{"formula": "Ag1 As1 Ca1 O4", "sg": "Cmcm", "xc": "r2SCAN", "mean electron effective mass [electron masses]": 0.39}
{"formula": "perovskite CaPbO3", "xc": "r2SCAN", "mean electron effective mass [electron masses]": 0.49}
{"formula": "double perovskite Cs2AgInBr6", "xc": "r2SCAN+rVV10", "mean electron effective mass [electron masses]": 0.21}
{"formula": "Au2 Ga1 Ni1 O6", "sg": "C2/c", "xc": "r2SCAN+U", "mean electron effective mass [electron masses]": 2.80}
{"formula": "F4 Na2 Sn1", "sg": "C2/c", "xc": "r2SCAN", "mean electron effective mass [electron masses]": 0.99}
{"formula": "Cl6 K1 Pb1 Ti1", "sg": "Cc", "xc": "r2SCAN+U+rVV10", "mean electron effective mass [electron masses]": 17.00}
{"formula": "Br2 F6 Nb1 Tl3", "sg": "P-3m1", "xc": "r2SCAN", "mean electron effective mass [electron masses]": 33.00}
{"formula": "Ac3Al2MoO9", "sg": "P-3m1", "xc": "r2SCAN+U", "mean electron effective mass [electron masses]": 0.48}
{"formula": "La3IrO7", "sg": "Cmcm", "xc": "r2SCAN", "mean electron effective mass [electron masses]": 3.70}
{"formula": "F6 Fr2 Si1", "sg": "Fm-3m", "xc": "r2SCAN", "mean electron effective mass [electron masses]": 0.47}
{"formula": "C11H13N5", "sg": "P-1", "xc": "r2SCAN+rVV10", "mean electron effective mass [electron masses]": 14.00}
{"formula": "C9H6BrNO", "sg": "P21/c", "xc": "r2SCAN+rVV10", "mean electron effective mass [electron masses]": 5.00}